In2Li (P-3m1) by a learned potential => cost of the cheapest exchange of two atoms by a learned potential, in cells that it relaxed and DFT didn't 0.00 eV, height of the lowest other order in the smallest cells, or in any if it lies clearly below the crystal, by a learned potential, in cells that it relaxed and DFT didn't -57 meV per atom
GaLaNi4 (P-6m2), pair: Ga Ni by a learned potential => cost of the cheapest exchange of two atoms by a learned potential, in cells that it relaxed and DFT didn't 0.07 eV, height of the lowest other order in the smallest cells, or in any if it lies clearly below the crystal, by a learned potential, in cells that it relaxed and DFT didn't -31 meV per atom
MgNa2P (P4/nmm), pair: Mg Na by a learned potential => cost of the cheapest exchange of two atoms by a learned potential, in cells that it relaxed and DFT didn't 0.92 eV, height of the lowest other order in the smallest cells, or in any if it lies clearly below the crystal, by a learned potential, in cells that it relaxed and DFT didn't 91 meV per atom
Ge12Pt4Y (Im-3), pair: Ge Pt by a learned potential => cost of the cheapest exchange of two atoms by a learned potential, in cells that it relaxed and DFT didn't 1.68 eV, height of the lowest other order in the smallest cells, or in any if it lies clearly below the crystal, by a learned potential, in cells that it relaxed and DFT didn't 97 meV per atom
Fe3Si (Pm-3m), pair: Fe Si by a learned potential => cost of the cheapest exchange of two atoms by a learned potential, in cells that it relaxed and DFT didn't 1.35 eV, height of the lowest other order in the smallest cells, or in any if it lies clearly below the crystal, by a learned potential, in cells that it relaxed and DFT didn't 18 meV per atom
MoSc2Tc7Zr2 (R3m), pair: Mo Tc by a learned potential => cost of the cheapest exchange of two atoms by a learned potential, in cells that it relaxed and DFT didn't -0.01 eV, height of the lowest other order in the smallest cells, or in any if it lies clearly below the crystal, by a learned potential, in cells that it relaxed and DFT didn't 0.0 meV per atom
LiIr (R3m), pair: Ir Li by a learned potential => cost of the cheapest exchange of two atoms by a learned potential, in cells that it relaxed and DFT didn't 1.44 eV, height of the lowest other order in the smallest cells, or in any if it lies clearly below the crystal, by a learned potential, in cells that it relaxed and DFT didn't 218 meV per atom